trigonal Gd3As2Te (space group P-3m1, no. 164) by Boltzmann equation in r²SCAN → share of the lattice thermal conductivity that is tunnelling between modes at 300 K by the Boltzmann equation in r2SCAN 0.68 %, mean width of the phonons, as a share of their frequency, at 300 K by the Boltzmann equation in r2SCAN 0.43 %